First-principles data

| formula | space group | functional | remark | top zone-centre optical mode [cm-1] |
|---|---|---|---|---|
| Nb2WMo4 | Fmm2 | PET-OMAD-S (machine-learned potential) | without LO-TO splitting | 247 |
| Hf2CoSi2 | C2/m | PET-OMat-S (machine-learned potential) | without LO-TO splitting | 421 |
| CuAlTe2 | Pm | rVV10 | without LO-TO splitting | 321 |
| Zr2IrPtSi2 | Pmn21 | MACE-MPA-0 (machine-learned potential) | without LO-TO splitting | 347 |
| La3Rh2NiSn3 | P-62m | PET-OMat-S (machine-learned potential) | without LO-TO splitting | 186 |
| Hf2ZrNbN4 | P-6m2 | GGA-PBEsol | without LO-TO splitting | 656 |
| VNi3 | Pmmn | MEAM (force field) | without LO-TO splitting | 429 |
| Hf3Se4Te2 | C2/m | rVV10 | without LO-TO splitting | 197 |